First-principles data

Q: What does r²SCAN give for In6NP4As [P3m1] (at a pressure of 0.5 GPa)?
A: The lattice constant a is 4.088 Å, the lattice constant c is 20.11 Å, the density is 5.145 g/cm³, the mean distance to the nearest neighbour is 2.463 Å, the shortest distance from In to its first shell of neighbours is 2.170 Å and the longest distance from In to its first shell of neighbours is 2.634 Å.